## orthorhombic PtSi [Pnma]
r2SCAN+rVV10 results
compression modulus: 196 GPa

## Ag<sub>2</sub>In<sub>2</sub>SiS<sub>6</sub> [Cc], Cd interstitial (Cd<sub>i</sub>)
the study of a defect in DD-RSH-CAM (with r2SCAN's lattice and size correction) results
DD-RSH-CAM donor ionization energy: 0.61 eV
depth of the deepest CTL from the closest band edge (DD-RSH-CAM functional): 0.61 eV

## MnFe4Al3 [P4/mmm], neutral Mn vacancy
r2SCAN results
net magnetic moment of the vacancy supercell relative to the pristine supercell: -3.52 Bohr magnetons

## HgZrS2 [P-1], (100) surface
r2SCAN+rVV10 results
surface formation energy: 0.20 J/m^2

## Y8Si11 [Imm2], interstitial Be
r2SCAN results
M<sub>tot</sub>(host cell + one Be atom) − M<sub>tot</sub>(host cell): 0.00 Bohr magnetons

## ZnMoO4 [P2/c]
r2SCAN+rVV10 results
rigidity modulus: 45 GPa
tensile modulus: 123 GPa

## ScHf3N4 [Pm-3m], interstitial N
r2SCAN results
remark: sensitive to the k-mesh
binding energy E<sub>b</sub> of one inserted N atom: -2.70 eV

## Ba<sub>2</sub>InBi<sub>3</sub> (101) surface [Pnma]
r2SCAN results
surface formation energy: 0.30 J/m^2

## Ag<sub>2</sub>BeSiS<sub>4</sub> [I-4], start: r²SCAN
GW (G₀W₀@r2SCAN) results
computed bandgap energy: 3.57 eV

## Na<sub>2</sub>CuAs [Cmcm]
PBEsol results
rigidity modulus: 20 GPa
tensile modulus: 50 GPa

## Sc<sub>3</sub>IrO<sub>6</sub> [R-3], Na interstitial (Na<sub>i</sub>)
the study of a defect (r2SCAN, against HSE06's band edges) results
defect formation energy at mid-gap under the most favorable growth conditions: 3.53 eV
interstitial E<sub>f</sub> at E<sub>F</sub> = E<sub>g</sub>/2 (elemental chemical potential): 1.43 eV

## Sc<sub>2</sub>TeI<sub>2</sub> [R-3m]
r2SCAN+D4 results
compression modulus: 24 GPa

## Ba<sub>6</sub>In<sub>7</sub>O<sub>16</sub> [I-43d]
r2SCAN results
total magnetic moment per atom: 0.00 μB/atom

## PtAu [P4/nmm]
r2SCAN results
rigidity modulus: 38 GPa
tensile modulus: 108 GPa

## Hf15AgSi16 [Cm]
r2SCAN results
atomic volume: 17.0 Å³ per atom

## Cd<sub>24</sub>Be<sub>7</sub>CrSe<sub>32</sub> [P-43m]
r2SCAN+rVV10 results
formation energy per atom: -0.73 eV/atom

## ZrMnGe [Pnma]
r2SCAN results
atomic volume: 17.1 Å³ per atom

## Ca<sub>7</sub>MgPd<sub>8</sub>Te<sub>8</sub>O<sub>48</sub> [P-3]
r2SCANh results
formation energy per atom: -1.47 eV/atom

## LaPd<sub>2</sub>Ga<sub>3</sub> [P6/mmm]
r2SCAN results
rigidity modulus: 50 GPa
tensile modulus: 131 GPa

## La<sub>5</sub>Pb<sub>2</sub>As (201) surface [Pbam]
r2SCAN+rVV10 results
workfunction: 3.29 eV

## Mn<sub>6</sub>AlGe (31-2) surface [C2/m]
r2SCAN results
remark: on (31−2), next to Al and Mn
DFT-r2SCAN energy of side-by-side H<sub>2</sub> dissociation products: -1.13 eV

## ordered Hg<sub>0.5</sub>Cd<sub>0.5</sub>O [C2/m]
HSE06 results
electron complexity factor (HSE06): 1.1
minimum eigenvalue of the electron effective mass tensor at the HSE06 level: 0.24 m_0
HSE06 electron effective mass along the heaviest direction: 0.54 m_0
assured electron complexity factor (HSE06): 1.1
assured conduction-band density of states effective mass at the HSE06 level: 0.38 m_0
minimum vertical separation between the two lowest conduction bands near the CBM (HSE06, up to 5 eV): 4.05 eV

## Sc<sub>3</sub>SeS<sub>3</sub> [I4<sub>1</sub>32]
r2SCAN results
formation energy per atom: -2.11 eV/atom

## NaMgAs [P4/nmm]
r2SCAN results
formation energy per atom: -0.79 eV/atom